At the r2SCAN+rVV10 level, the removal of one surface atom as AlH(g) on H-adsorbed Al(100) (θ = 25.1 H/nm², initially adsorbate-free surface) (surface unit cell of 1.27 nm²) (remark: not checked against measurements; a rebuilt layer, which a real surface needn't reach; an upper bound) shows a removal energy (at the easiest site found, with any ligands taken from the surface) of 3.45 eV. At the HSE06//r2SCAN+rVV10 level, the removal of one surface atom as SiHBr2(g) on initially bare Si(100), with buckled dimers (p(2×2)), after adsorbing 6.8 HBr per nm² (1.18 nm² cell) (remark: not checked against measurements; a rebuilt layer, which a real surface needn't reach; an upper bound) shows a removal energy (at the easiest site found, with any ligands taken from the surface) of 2.40 eV. According to rev-vdW-DF2//r2SCAN+rVV10, the removal of one surface atom as IrF(g) on initially bare Ir(111), after adsorbing 5.2 F per nm² (0.76 nm² cell) (remark: not checked against measurements; an upper bound) has a removal energy (at the easiest site found, with any ligands taken from the surface) of 8.00 eV. At the r2SCAN+rVV10 level, the removal of one surface atom as H2O(g) on initially clean m-HfO$_{2}$($\bar{1}$11) with an adsorbed HCl density of 10.7 × 10¹⁴ cm⁻² (surface unit cell of 1.31 nm²) (remark: not checked against measurements; a rebuilt layer, which a real surface needn't reach; an upper bound) shows a removal energy (at the easiest site found, with any ligands taken from the surface) of 0.94 eV.